Relaxed structures from a DFT study of Pd at the Σ5 (310)[001] symmetric tilt grain boundary in fcc Ir

They can include metastable forms and reference structures, such as a clean host or a free molecule. Learned potentials proposed many of the starting structures, and made any amorphous part.

A periodic cell (Ir175Pd), relaxed in r2SCAN with the first 24 atoms held:
176
Lattice="7.69 6.0794 0 -7.69 6.0794 0 0 0 27.5599" pbc="T T T"
Ir -0.961 2.527 0.591
Ir 2.884 2.526 0.591
Ir -0.961 8.606 0.591
Ir 2.884 8.606 0.591
Ir -6.729 6.672 1.089
Ir -2.884 6.672 1.089
Ir 0.961 6.672 1.089
Ir 4.806 6.672 1.089
Ir -4.806 4.866 1.811
Ir -0.961 4.866 1.811
Ir 2.884 4.866 1.811
Ir -0.961 10.945 1.811
Ir -0.961 1.826 25.749
Ir -4.806 7.905 25.749
Ir -0.961 7.905 25.749
Ir 2.884 7.905 25.749
Ir -2.884 3.633 26.471
Ir 0.961 3.632 26.471
Ir -2.884 9.712 26.471
Ir 0.961 9.712 26.471
Ir -4.806 5.566 26.968
Ir -0.961 5.566 26.968
Ir 2.884 5.566 26.968
Ir 6.729 5.566 26.968
Ir -2.882 3.014 2.316
Ir 0.962 3.014 2.316
Ir -2.883 9.095 2.314
Ir 0.962 9.094 2.314
Ir -0.961 1.218 2.916
Ir -4.806 7.299 2.913
Ir -0.961 7.298 2.913
Ir 2.884 7.299 2.913
Ir -6.73 5.444 3.54
Ir -2.885 5.445 3.54
Ir 0.959 5.445 3.54
Ir 4.804 5.444 3.541
Ir -0.963 3.631 4.187
Ir 2.881 3.63 4.187
Ir -0.963 9.71 4.186
Ir 2.882 9.71 4.187
Ir 0.96 1.817 4.756
Ir -2.884 7.897 4.755
Ir 0.96 7.897 4.755
Ir 4.806 7.896 4.756
Ir -4.806 6.064 5.357
Ir -0.962 6.065 5.358
Ir 2.882 6.064 5.357
Ir 6.728 6.062 5.365
Ir -2.886 4.247 5.977
Ir 0.96 4.247 5.977
Ir 4.804 4.248 5.976
Ir 0.96 10.328 5.976
Ir -0.963 2.404 6.603
Ir 2.885 2.406 6.603
Ir -0.963 8.482 6.605
Ir 2.879 8.485 6.604
Ir -6.724 6.691 7.179
Ir -2.885 6.686 7.174
Ir 0.959 6.686 7.175
Ir 4.797 6.691 7.179
Ir -4.811 4.844 7.801
Ir -0.963 4.843 7.8
Ir 2.884 4.843 7.801
Ir -0.963 10.926 7.793
Ir -2.889 3.027 8.417
Ir 0.961 3.026 8.417
Ir -2.881 9.107 8.425
Ir 0.952 9.107 8.425
Ir -0.964 1.201 9.028
Ir -4.801 7.277 9.026
Ir -0.965 7.277 9.039
Ir 2.873 7.277 9.025
Ir -6.734 5.461 9.589
Ir -2.887 5.461 9.59
Ir 0.96 5.461 9.59
Ir 4.807 5.461 9.59
Ir -0.964 3.638 10.233
Ir 2.884 3.644 10.235
Ir -0.963 9.746 10.231
Ir 2.879 9.724 10.234
Ir 0.958 1.79 10.864
Ir -2.879 7.866 10.871
Ir 0.949 7.866 10.871
Ir 4.803 7.87 10.864
Ir -0.966 6.034 11.437
Ir -4.815 6.071 11.465
Ir 2.883 6.072 11.464
Ir 6.724 6.069 11.467
Ir -2.891 4.221 11.959
Ir 0.959 4.221 11.959
Ir 4.78 4.24 11.973
Ir 0.977 10.318 11.972
Ir -0.965 2.425 12.697
Ir 2.895 2.412 12.69
Ir 2.865 8.492 12.691
Pd -0.965 8.523 12.84
Ir -2.896 6.546 13.181
Ir 0.968 6.545 13.182
Ir -6.728 6.578 13.192
Ir 4.799 6.579 13.192
Ir -2.883 3.562 14.367
Ir 0.958 3.562 14.367
Ir -2.927 9.674 14.377
Ir 1.002 9.675 14.377
Ir -4.805 5.5 14.879
Ir -0.964 5.5 14.86
Ir 2.878 5.5 14.88
Ir 6.726 5.502 14.868
Ir 0.956 1.228 15.59
Ir -2.888 7.313 15.568
Ir 0.958 7.313 15.567
Ir 4.804 7.307 15.59
Ir -0.964 3.076 16.095
Ir 2.869 3.075 16.104
Ir -0.964 9.167 16.07
Ir 2.893 9.154 16.104
Ir -2.883 4.875 16.693
Ir 0.954 4.875 16.693
Ir 4.801 4.875 16.701
Ir 0.96 10.954 16.701
Ir -4.806 6.724 17.318
Ir -0.964 6.727 17.305
Ir 2.878 6.724 17.318
Ir 6.726 6.723 17.323
Ir -2.884 2.456 17.967
Ir 0.96 2.456 17.967
Ir -2.88 8.535 17.957
Ir 0.957 8.535 17.957
Ir -4.807 4.267 18.536
Ir -0.963 4.266 18.535
Ir 2.88 4.267 18.536
Ir -0.963 10.346 18.535
Ir -6.73 6.097 19.14
Ir -2.884 6.097 19.134
Ir 0.956 6.098 19.134
Ir 4.802 6.097 19.14
Ir -0.962 1.831 19.758
Ir -4.805 7.911 19.756
Ir -0.962 7.911 19.752
Ir 2.88 7.911 19.756
Ir -2.885 3.672 20.384
Ir 0.959 3.672 20.384
Ir -2.886 9.751 20.382
Ir 0.96 9.751 20.382
Ir -4.805 5.467 20.955
Ir -0.962 5.466 20.954
Ir 2.881 5.467 20.954
Ir 6.728 5.467 20.953
Ir 0.961 1.228 21.583
Ir -2.884 7.307 21.58
Ir 0.959 7.307 21.58
Ir 4.803 7.307 21.583
Ir -0.961 3.041 22.201
Ir 2.884 3.041 22.2
Ir -0.961 9.12 22.198
Ir 2.883 9.121 22.2
Ir -2.884 4.871 22.804
Ir 0.961 4.871 22.804
Ir 4.806 4.871 22.803
Ir 0.961 10.95 22.803
Ir -4.808 6.683 23.372
Ir -0.963 6.682 23.371
Ir 2.881 6.683 23.372
Ir 6.727 6.682 23.371
Ir -2.884 2.414 24.021
Ir 0.961 2.414 24.02
Ir -2.884 8.493 24.02
Ir 0.96 8.493 24.02
Ir -4.805 4.265 24.645
Ir -0.96 4.265 24.645
Ir 2.884 4.265 24.645
Ir -0.96 10.344 24.644
Ir -6.728 6.058 25.243
Ir -2.883 6.059 25.244
Ir 0.962 6.059 25.244
Ir 4.807 6.058 25.243

A periodic cell (Ir175Pd), relaxed in r2SCAN with the first 24 atoms held:
176
Lattice="7.69 6.0794 0 -7.69 6.0794 0 0 0 27.5599" pbc="T T T"
Ir -0.961 2.527 0.591
Ir 2.884 2.526 0.591
Ir -0.961 8.606 0.591
Ir 2.884 8.606 0.591
Ir -6.729 6.672 1.089
Ir -2.884 6.672 1.089
Ir 0.961 6.672 1.089
Ir 4.806 6.672 1.089
Ir -4.806 4.866 1.811
Ir -0.961 4.866 1.811
Ir 2.884 4.866 1.811
Ir -0.961 10.945 1.811
Ir -0.961 1.826 25.749
Ir -4.806 7.905 25.749
Ir -0.961 7.905 25.749
Ir 2.884 7.905 25.749
Ir -2.884 3.633 26.471
Ir 0.961 3.632 26.471
Ir -2.884 9.712 26.471
Ir 0.961 9.712 26.471
Ir -4.806 5.566 26.968
Ir -0.961 5.566 26.968
Ir 2.884 5.566 26.968
Ir 6.729 5.566 26.968
Ir -2.883 3.019 2.315
Ir 0.962 3.018 2.315
Ir -2.883 9.098 2.316
Ir 0.963 9.098 2.315
Ir -0.963 1.223 2.913
Ir -4.806 7.304 2.914
Ir -0.961 7.304 2.914
Ir 2.885 7.303 2.914
Ir 4.805 5.448 3.542
Ir -6.73 5.452 3.54
Ir -2.885 5.452 3.54
Ir 0.959 5.452 3.539
Ir -0.964 3.639 4.187
Ir 2.881 3.64 4.187
Ir -0.963 9.72 4.187
Ir 2.883 9.719 4.187
Ir 0.959 1.828 4.754
Ir -2.885 7.907 4.756
Ir 0.962 7.907 4.755
Ir 4.805 7.906 4.755
Ir -4.806 6.076 5.358
Ir -0.963 6.076 5.358
Ir 2.88 6.078 5.36
Ir 6.731 6.078 5.36
Ir -2.885 4.261 5.979
Ir 0.96 4.261 5.977
Ir 4.804 4.261 5.982
Ir 0.959 10.34 5.977
Ir -0.963 2.42 6.603
Ir 2.882 2.421 6.605
Ir -0.962 8.5 6.605
Ir 2.883 8.5 6.603
Ir -6.727 6.706 7.177
Ir -2.886 6.708 7.184
Ir 0.956 6.706 7.178
Ir 4.804 6.71 7.179
Ir -4.807 4.863 7.801
Ir -0.964 4.863 7.801
Ir 2.881 4.864 7.801
Ir -0.962 10.945 7.801
Ir 0.956 3.05 8.423
Ir -2.887 3.051 8.423
Ir -2.886 9.141 8.401
Ir 0.96 9.129 8.422
Ir -0.964 1.22 9.025
Ir -4.829 7.288 9.01
Ir -0.944 7.288 9.011
Ir 2.881 7.299 9.025
Ir -6.732 5.484 9.594
Ir -2.886 5.474 9.591
Ir 0.961 5.483 9.595
Ir 4.804 5.479 9.596
Ir -0.965 3.675 10.242
Ir 2.868 3.688 10.236
Ir -0.95 9.766 10.235
Ir 2.883 9.754 10.241
Pd -2.888 7.906 10.843
Ir 0.972 1.819 10.868
Ir 0.944 7.899 10.868
Ir 4.803 7.899 10.867
Ir -4.817 6.091 11.488
Ir -0.958 6.091 11.488
Ir 2.878 6.109 11.463
Ir 6.726 6.109 11.463
Ir -2.888 4.263 11.969
Ir 0.95 4.262 11.972
Ir 4.801 4.263 11.977
Ir 0.963 10.341 11.972
Ir -0.968 2.447 12.69
Ir 2.871 2.469 12.712
Ir -0.955 8.549 12.712
Ir 2.884 8.528 12.691
Ir -6.739 6.597 13.194
Ir -2.887 6.6 13.19
Ir 0.965 6.597 13.194
Ir 4.803 6.587 13.188
Ir -2.884 3.541 14.37
Ir 0.965 3.538 14.371
Ir -2.885 9.615 14.373
Ir 0.954 9.617 14.371
Ir -4.818 5.467 14.869
Ir -0.955 5.468 14.869
Ir 2.883 5.473 14.865
Ir 6.724 5.472 14.865
Ir 0.956 1.201 15.596
Ir -2.887 7.275 15.594
Ir 0.958 7.281 15.596
Ir 4.802 7.281 15.59
Ir -0.963 3.049 16.094
Ir 2.882 3.048 16.099
Ir -0.966 9.127 16.099
Ir 2.88 9.128 16.094
Ir -2.887 4.844 16.691
Ir 0.958 4.843 16.694
Ir 4.803 4.845 16.692
Ir 0.958 10.923 16.694
Ir -4.809 6.697 17.321
Ir -0.964 6.697 17.321
Ir 2.882 6.698 17.321
Ir 6.726 6.698 17.321
Ir -2.884 2.43 17.968
Ir 0.96 2.431 17.969
Ir -2.885 8.509 17.968
Ir 0.961 8.51 17.969
Ir -4.808 4.244 18.535
Ir -0.964 4.243 18.535
Ir 2.882 4.244 18.536
Ir -0.963 10.323 18.536
Ir -6.732 6.075 19.139
Ir -2.887 6.074 19.139
Ir 0.959 6.075 19.139
Ir 4.803 6.074 19.139
Ir -0.962 1.811 19.758
Ir -4.807 7.89 19.758
Ir -0.962 7.89 19.758
Ir 2.883 7.891 19.758
Ir -2.886 3.654 20.384
Ir 0.959 3.654 20.385
Ir -2.885 9.733 20.385
Ir 0.959 9.734 20.385
Ir -4.807 5.45 20.955
Ir -0.962 5.45 20.956
Ir 2.883 5.449 20.956
Ir 6.728 5.449 20.956
Ir 0.959 1.213 21.583
Ir -2.885 7.292 21.583
Ir 0.96 7.292 21.583
Ir 4.804 7.292 21.582
Ir -0.961 3.029 22.201
Ir 2.884 3.029 22.201
Ir -0.961 9.108 22.201
Ir 2.884 9.108 22.201
Ir -2.884 4.86 22.804
Ir 0.961 4.86 22.805
Ir 4.806 4.86 22.805
Ir 0.961 10.94 22.805
Ir -4.808 6.673 23.373
Ir -0.963 6.673 23.373
Ir 2.882 6.673 23.373
Ir 6.727 6.673 23.373
Ir -2.884 2.406 24.02
Ir 0.961 2.406 24.02
Ir -2.884 8.486 24.02
Ir 0.961 8.486 24.02
Ir -4.805 4.26 24.646
Ir -0.96 4.26 24.646
Ir 2.885 4.26 24.646
Ir -0.961 10.339 24.646
Ir -6.728 6.055 25.245
Ir -2.883 6.055 25.245
Ir 0.962 6.055 25.245
Ir 4.807 6.055 25.245

A periodic cell (Ir175Pd), relaxed in r2SCAN with the first 24 atoms held:
176
Lattice="7.69 6.0794 0 -7.69 6.0794 0 0 0 27.5599" pbc="T T T"
Ir -0.961 2.527 0.591
Ir 2.884 2.526 0.591
Ir -0.961 8.606 0.591
Ir 2.884 8.606 0.591
Ir -6.729 6.672 1.089
Ir -2.884 6.672 1.089
Ir 0.961 6.672 1.089
Ir 4.806 6.672 1.089
Ir -4.806 4.866 1.811
Ir -0.961 4.866 1.811
Ir 2.884 4.866 1.811
Ir -0.961 10.945 1.811
Ir -0.961 1.826 25.749
Ir -4.806 7.905 25.749
Ir -0.961 7.905 25.749
Ir 2.884 7.905 25.749
Ir -2.884 3.633 26.471
Ir 0.961 3.632 26.471
Ir -2.884 9.712 26.471
Ir 0.961 9.712 26.471
Ir -4.806 5.566 26.968
Ir -0.961 5.566 26.968
Ir 2.884 5.566 26.968
Ir 6.729 5.566 26.968
Ir -2.883 3.017 2.314
Ir 0.962 3.017 2.315
Ir -2.883 9.097 2.316
Ir 0.962 9.097 2.315
Ir -0.961 1.223 2.913
Ir -4.806 7.302 2.913
Ir -0.961 7.302 2.913
Ir 2.884 7.302 2.913
Ir -6.731 5.449 3.539
Ir -2.885 5.449 3.539
Ir 0.96 5.449 3.539
Ir 4.805 5.45 3.538
Ir -0.964 3.636 4.186
Ir 2.882 3.637 4.186
Ir -0.963 9.716 4.186
Ir 2.882 9.716 4.187
Ir 0.961 1.824 4.755
Ir -2.885 7.903 4.755
Ir 0.96 7.904 4.755
Ir 4.805 7.904 4.755
Ir -4.808 6.072 5.357
Ir -0.961 6.072 5.357
Ir 2.885 6.071 5.357
Ir 6.726 6.072 5.357
Ir -2.886 4.257 5.977
Ir 0.959 4.257 5.976
Ir 4.804 4.254 5.98
Ir 0.96 10.335 5.976
Ir -0.964 2.415 6.603
Ir 2.881 2.417 6.601
Ir -0.963 8.496 6.601
Ir 2.883 8.495 6.603
Ir -6.733 6.699 7.172
Ir -2.886 6.697 7.172
Ir 0.961 6.699 7.173
Ir 4.804 6.698 7.176
Ir -4.808 4.857 7.799
Ir -0.963 4.857 7.799
Ir 2.878 4.858 7.804
Ir -0.96 10.937 7.804
Ir -2.887 3.042 8.42
Ir 0.959 3.041 8.418
Ir -2.887 9.121 8.418
Ir 0.958 9.121 8.418
Ir -0.965 1.21 9.021
Ir -4.808 7.29 9.021
Ir -0.966 7.29 9.021
Ir 2.881 7.289 9.021
Ir -6.727 5.48 9.593
Ir -2.886 5.479 9.604
Ir 0.956 5.48 9.593
Ir 4.804 5.484 9.595
Ir -0.962 3.667 10.238
Ir 2.881 3.663 10.239
Ir -0.963 9.743 10.238
Ir 2.88 9.747 10.238
Ir -2.888 7.904 10.832
Ir 0.956 1.814 10.864
Ir 0.959 7.894 10.864
Ir 4.802 7.891 10.866
Ir -4.824 6.089 11.436
Ir -0.953 6.089 11.436
Ir 2.878 6.099 11.465
Ir 6.725 6.098 11.464
Ir -2.888 4.22 11.955
Ir 0.963 4.247 11.97
Ir 4.801 4.242 11.965
Ir 0.949 10.326 11.97
Ir -0.96 2.432 12.695
Ir 2.867 2.473 12.683
Ir 2.876 8.511 12.694
Ir -0.953 8.553 12.683
Ir -6.721 6.588 13.184
Pd -2.887 6.562 13.218
Ir 0.946 6.589 13.184
Ir 4.803 6.583 13.189
Ir 0.957 3.546 14.373
Ir -2.884 3.554 14.363
Ir -2.885 9.619 14.367
Ir 0.964 9.625 14.373
Ir -4.835 5.47 14.899
Ir -0.937 5.47 14.899
Ir 2.883 5.482 14.865
Ir 6.724 5.481 14.865
Ir 0.955 1.208 15.589
Ir -2.888 7.307 15.629
Ir 0.959 7.287 15.59
Ir 4.802 7.289 15.589
Ir -0.97 3.056 16.095
Ir 2.88 3.06 16.093
Ir -0.964 9.14 16.094
Ir 2.887 9.135 16.095
Ir -2.887 4.86 16.687
Ir 0.957 4.852 16.696
Ir 4.803 4.852 16.692
Ir 0.959 10.931 16.695
Ir -4.811 6.704 17.323
Ir -0.962 6.704 17.323
Ir 2.882 6.705 17.32
Ir 6.726 6.704 17.321
Ir -2.884 2.436 17.968
Ir 0.96 2.437 17.968
Ir -2.884 8.521 17.973
Ir 0.962 8.516 17.968
Ir -4.807 4.251 18.537
Ir -0.965 4.251 18.538
Ir 2.879 4.25 18.535
Ir -0.961 10.33 18.535
Ir -6.734 6.081 19.141
Ir -2.887 6.082 19.141
Ir 0.961 6.081 19.14
Ir 4.803 6.079 19.138
Ir -0.963 1.817 19.757
Ir -4.809 7.898 19.761
Ir -0.961 7.898 19.761
Ir 2.883 7.896 19.757
Ir -2.886 3.659 20.385
Ir 0.959 3.659 20.385
Ir -2.886 9.735 20.386
Ir 0.96 9.739 20.385
Ir -4.807 5.455 20.956
Ir -0.962 5.455 20.956
Ir 2.885 5.453 20.957
Ir 6.726 5.453 20.957
Ir 0.959 1.216 21.583
Ir -2.885 7.296 21.584
Ir 0.96 7.296 21.583
Ir 4.804 7.295 21.582
Ir -0.961 3.032 22.201
Ir 2.884 3.033 22.203
Ir -0.961 9.112 22.203
Ir 2.884 9.112 22.201
Ir -2.884 4.863 22.805
Ir 0.961 4.863 22.805
Ir 4.806 4.865 22.808
Ir 0.961 10.943 22.805
Ir -4.808 6.676 23.373
Ir -0.963 6.676 23.373
Ir 2.882 6.676 23.373
Ir 6.727 6.676 23.373
Ir -2.884 2.408 24.02
Ir 0.961 2.408 24.02
Ir -2.884 8.488 24.02
Ir 0.96 8.488 24.02
Ir -4.805 4.261 24.646
Ir -0.961 4.261 24.646
Ir 2.885 4.261 24.646
Ir -0.961 10.341 24.646
Ir -6.728 6.056 25.245
Ir -2.883 6.056 25.245
Ir 0.962 6.056 25.245
Ir 4.807 6.057 25.247

A periodic cell (Ir175Pd), relaxed in r2SCAN with the first 24 atoms held:
176
Lattice="7.69 6.0794 0 -7.69 6.0794 0 0 0 27.5599" pbc="T T T"
Ir -0.961 2.527 0.591
Ir 2.884 2.526 0.591
Ir -0.961 8.606 0.591
Ir 2.884 8.606 0.591
Ir -6.729 6.672 1.089
Ir -2.884 6.672 1.089
Ir 0.961 6.672 1.089
Ir 4.806 6.672 1.089
Ir -4.806 4.866 1.811
Ir -0.961 4.866 1.811
Ir 2.884 4.866 1.811
Ir -0.961 10.945 1.811
Ir -0.961 1.826 25.749
Ir -4.806 7.905 25.749
Ir -0.961 7.905 25.749
Ir 2.884 7.905 25.749
Ir -2.884 3.633 26.471
Ir 0.961 3.632 26.471
Ir -2.884 9.712 26.471
Ir 0.961 9.712 26.471
Ir -4.806 5.566 26.968
Ir -0.961 5.566 26.968
Ir 2.884 5.566 26.968
Ir 6.729 5.566 26.968
Ir -2.883 3.019 2.314
Ir 0.962 3.019 2.314
Ir -2.883 9.098 2.314
Ir 0.962 9.098 2.314
Ir -0.959 1.224 2.913
Ir -4.806 7.304 2.914
Ir -0.962 7.304 2.914
Ir 2.882 7.304 2.913
Ir -6.73 5.451 3.54
Ir -2.886 5.451 3.54
Ir 0.96 5.451 3.54
Ir 4.805 5.452 3.541
Ir -0.965 3.638 4.187
Ir 2.881 3.64 4.188
Ir -0.963 9.72 4.188
Ir 2.883 9.718 4.188
Ir 0.961 1.828 4.755
Ir -2.885 7.908 4.756
Ir 0.96 7.907 4.755
Ir 4.806 7.905 4.756
Ir -4.806 6.077 5.358
Ir -0.963 6.077 5.358
Ir 2.884 6.077 5.359
Ir 6.727 6.077 5.359
Ir -2.885 4.26 5.977
Ir 0.957 4.263 5.976
Ir 4.804 4.26 5.978
Ir 0.962 10.342 5.977
Ir -0.958 2.423 6.609
Ir 2.882 2.421 6.604
Ir -0.963 8.5 6.604
Ir 2.877 8.503 6.609
Ir -6.731 6.703 7.174
Ir -2.886 6.706 7.176
Ir 0.959 6.703 7.174
Ir 4.804 6.704 7.177
Ir -4.805 4.865 7.8
Ir -0.966 4.865 7.8
Ir 2.883 4.862 7.804
Ir -0.964 10.941 7.804
Ir 0.955 3.049 8.419
Ir -2.887 3.056 8.424
Ir -2.887 9.133 8.435
Ir 0.962 9.128 8.419
Ir -0.968 1.217 9.022
Ir -4.806 7.3 9.025
Ir -0.968 7.3 9.025
Ir 2.884 7.297 9.022
Ir -6.731 5.489 9.593
Ir -2.886 5.494 9.599
Ir 0.959 5.49 9.593
Ir 4.804 5.485 9.58
Ir -0.965 3.675 10.24
Ir 2.852 3.663 10.224
Ir -0.934 9.742 10.223
Ir 2.882 9.754 10.24
Ir 0.955 1.819 10.866
Ir -2.888 7.896 10.858
Ir 0.959 7.898 10.867
Ir 4.802 7.893 10.869
Ir -4.808 6.105 11.467
Ir -0.968 6.105 11.468
Ir 2.864 6.127 11.456
Ir 6.74 6.127 11.456
Ir -2.889 4.261 11.974
Ir 0.967 4.26 11.967
Pd 4.801 4.281 11.991
Ir 0.945 10.339 11.967
Ir 2.859 2.428 12.703
Ir -0.961 2.459 12.694
Ir -0.943 8.506 12.704
Ir 2.877 8.539 12.694
Ir -6.727 6.595 13.19
Ir -2.887 6.607 13.191
Ir 0.953 6.595 13.19
Ir 4.803 6.619 13.187
Ir -2.885 3.539 14.372
Ir 0.959 3.545 14.371
Ir -2.885 9.587 14.377
Ir 0.962 9.625 14.372
Ir 2.891 5.466 14.848
Ir 6.717 5.466 14.848
Ir -4.806 5.473 14.869
Ir -0.967 5.473 14.869
Ir 0.955 1.202 15.591
Ir -2.888 7.272 15.604
Ir 0.96 7.281 15.591
Ir 4.803 7.28 15.594
Ir -0.965 3.048 16.095
Ir 2.877 3.049 16.097
Ir -0.96 9.129 16.097
Ir 2.881 9.127 16.096
Ir -2.887 4.842 16.696
Ir 0.959 4.845 16.692
Ir 4.803 4.84 16.687
Ir 0.957 10.925 16.692
Ir -4.812 6.696 17.322
Ir -0.961 6.696 17.322
Ir 2.883 6.696 17.318
Ir 6.725 6.696 17.318
Ir -2.884 2.429 17.969
Ir 0.96 2.43 17.968
Ir -2.884 8.511 17.969
Ir 0.961 8.51 17.968
Ir -4.809 4.243 18.536
Ir -0.963 4.243 18.535
Ir 2.881 4.244 18.534
Ir -0.963 10.323 18.535
Ir -6.733 6.075 19.14
Ir -2.887 6.075 19.139
Ir 0.96 6.075 19.139
Ir 4.804 6.072 19.137
Ir -0.962 1.81 19.757
Ir -4.808 7.891 19.757
Ir -0.962 7.891 19.758
Ir 2.883 7.89 19.757
Ir -2.885 3.654 20.383
Ir 0.96 3.654 20.384
Ir -2.885 9.733 20.384
Ir 0.959 9.734 20.384
Ir -4.807 5.45 20.955
Ir -0.962 5.45 20.955
Ir 2.884 5.449 20.956
Ir 6.727 5.449 20.956
Ir 0.96 1.213 21.582
Ir -2.885 7.292 21.582
Ir 0.959 7.292 21.582
Ir 4.805 7.292 21.582
Ir -0.961 3.028 22.2
Ir 2.884 3.029 22.201
Ir -0.961 9.108 22.202
Ir 2.884 9.108 22.2
Ir -2.884 4.86 22.804
Ir 0.961 4.86 22.804
Ir 4.806 4.86 22.804
Ir 0.961 10.939 22.804
Ir -4.808 6.673 23.372
Ir -0.963 6.673 23.372
Ir 2.882 6.673 23.372
Ir 6.727 6.673 23.373
Ir -2.884 2.406 24.02
Ir 0.961 2.406 24.02
Ir -2.884 8.486 24.02
Ir 0.961 8.486 24.02
Ir -4.806 4.26 24.645
Ir -0.96 4.26 24.645
Ir 2.885 4.26 24.646
Ir -0.96 10.339 24.646
Ir -6.728 6.055 25.244
Ir -2.883 6.054 25.244
Ir 0.962 6.054 25.244
Ir 4.807 6.055 25.245

A periodic cell (Ir175Pd), relaxed in r2SCAN with the first 24 atoms held:
176
Lattice="7.69 6.0794 0 -7.69 6.0794 0 0 0 27.5599" pbc="T T T"
Ir -0.961 2.527 0.591
Ir 2.884 2.526 0.591
Ir -0.961 8.606 0.591
Ir 2.884 8.606 0.591
Ir -6.729 6.672 1.089
Ir -2.884 6.672 1.089
Ir 0.961 6.672 1.089
Ir 4.806 6.672 1.089
Ir -4.806 4.866 1.811
Ir -0.961 4.866 1.811
Ir 2.884 4.866 1.811
Ir -0.961 10.945 1.811
Ir -0.961 1.826 25.749
Ir -4.806 7.905 25.749
Ir -0.961 7.905 25.749
Ir 2.884 7.905 25.749
Ir -2.884 3.633 26.471
Ir 0.961 3.632 26.471
Ir -2.884 9.712 26.471
Ir 0.961 9.712 26.471
Ir -4.806 5.566 26.968
Ir -0.961 5.566 26.968
Ir 2.884 5.566 26.968
Ir 6.729 5.566 26.968
Ir -2.882 3.017 2.314
Ir 0.962 3.017 2.314
Ir -2.883 9.096 2.315
Ir 0.962 9.096 2.315
Ir -0.962 1.222 2.914
Ir -4.807 7.301 2.914
Ir -0.961 7.301 2.913
Ir 2.884 7.301 2.913
Ir -6.732 5.448 3.54
Ir -2.886 5.447 3.54
Ir 0.96 5.447 3.54
Ir 4.806 5.448 3.54
Ir -0.963 3.636 4.187
Ir 2.881 3.635 4.185
Ir -0.963 9.71 4.191
Ir 2.882 9.715 4.186
Ir 0.96 1.823 4.756
Ir -2.887 7.902 4.752
Ir 0.962 7.902 4.753
Ir 4.806 7.903 4.756
Ir -4.809 6.07 5.357
Ir -0.962 6.069 5.356
Ir 2.884 6.07 5.358
Ir 6.728 6.071 5.358
Ir -2.885 4.253 5.977
Ir 0.959 4.253 5.978
Ir 4.802 4.257 5.979
Ir 0.961 10.336 5.979
Ir -0.963 2.412 6.604
Ir 2.883 2.414 6.604
Ir -0.963 8.492 6.595
Ir 2.881 8.493 6.604
Ir -6.73 6.695 7.175
Ir -2.885 6.696 7.175
Ir 0.958 6.696 7.176
Ir 4.802 6.696 7.175
Ir -4.804 4.855 7.803
Ir -0.963 4.855 7.812
Ir 2.878 4.854 7.803
Ir -0.963 10.937 7.805
Ir -2.886 3.038 8.421
Ir 0.958 3.038 8.421
Ir -2.883 9.116 8.421
Ir 0.954 9.116 8.42
Ir -0.965 1.209 9.027
Ir -4.808 7.287 9.023
Ir -0.965 7.3 8.996
Ir 2.879 7.287 9.022
Ir -6.733 5.472 9.59
Ir -2.893 5.468 9.587
Ir 0.967 5.469 9.586
Ir 4.807 5.472 9.59
Ir -0.964 3.623 10.234
Ir 2.889 3.657 10.237
Ir 2.873 9.737 10.237
Ir -0.964 9.726 10.251
Ir 0.963 1.804 10.866
Ir -2.888 7.899 10.866
Ir 0.958 7.898 10.867
Ir 4.797 7.884 10.865
Ir -4.8 6.097 11.46
Pd -0.965 6.05 11.47
Ir 2.869 6.097 11.46
Ir 6.724 6.093 11.465
Ir -2.922 4.236 11.973
Ir 0.99 4.236 11.972
Ir 4.803 4.248 11.97
Ir 0.955 10.328 11.97
Ir -0.965 2.445 12.684
Ir 2.88 2.441 12.696
Ir 2.88 8.519 12.695
Ir -0.966 8.573 12.733
Ir -6.73 6.586 13.187
Ir -2.894 6.582 13.189
Ir 0.964 6.581 13.19
Ir 4.801 6.586 13.187
Ir -2.884 3.555 14.373
Ir 0.959 3.555 14.373
Ir -2.888 9.637 14.375
Ir 0.964 9.636 14.375
Ir -4.811 5.484 14.871
Ir -0.963 5.489 14.87
Ir 2.884 5.485 14.871
Ir 6.727 5.494 14.871
Ir 0.958 1.215 15.589
Ir -2.884 7.294 15.588
Ir 0.954 7.294 15.589
Ir 4.803 7.294 15.589
Ir -0.964 3.065 16.096
Ir 2.88 3.064 16.095
Ir -0.964 9.142 16.092
Ir 2.882 9.143 16.095
Ir -2.887 4.858 16.696
Ir 0.958 4.858 16.696
Ir 4.803 4.859 16.695
Ir 0.958 10.938 16.695
Ir -4.808 6.712 17.319
Ir -0.964 6.71 17.319
Ir 2.881 6.712 17.319
Ir 6.726 6.71 17.321
Ir -2.883 2.442 17.968
Ir 0.96 2.442 17.967
Ir -2.885 8.522 17.966
Ir 0.961 8.523 17.966
Ir -4.808 4.255 18.536
Ir -0.963 4.255 18.536
Ir 2.882 4.255 18.536
Ir -0.963 10.334 18.535
Ir -6.731 6.086 19.139
Ir -2.886 6.086 19.139
Ir 0.959 6.086 19.139
Ir 4.803 6.086 19.139
Ir -0.962 1.821 19.758
Ir -4.807 7.9 19.758
Ir -0.962 7.901 19.757
Ir 2.883 7.9 19.758
Ir -2.885 3.663 20.385
Ir 0.959 3.663 20.385
Ir -2.885 9.742 20.384
Ir 0.96 9.742 20.384
Ir -4.807 5.458 20.956
Ir -0.962 5.458 20.956
Ir 2.883 5.458 20.956
Ir 6.728 5.458 20.955
Ir 0.96 1.22 21.582
Ir -2.885 7.3 21.582
Ir 0.96 7.3 21.582
Ir 4.805 7.3 21.582
Ir -0.961 3.035 22.201
Ir 2.884 3.035 22.201
Ir -0.961 9.114 22.201
Ir 2.884 9.114 22.201
Ir -2.884 4.865 22.805
Ir 0.961 4.865 22.805
Ir 4.806 4.865 22.804
Ir 0.961 10.945 22.805
Ir -4.808 6.678 23.372
Ir -0.963 6.678 23.372
Ir 2.882 6.678 23.372
Ir 6.727 6.678 23.372
Ir -2.884 2.41 24.02
Ir 0.961 2.41 24.02
Ir -2.884 8.489 24.02
Ir 0.961 8.489 24.02
Ir -4.805 4.262 24.646
Ir -0.96 4.262 24.646
Ir 2.885 4.263 24.646
Ir -0.96 10.342 24.645
Ir -6.728 6.056 25.245
Ir -2.883 6.057 25.245
Ir 0.962 6.057 25.245
Ir 4.807 6.056 25.244
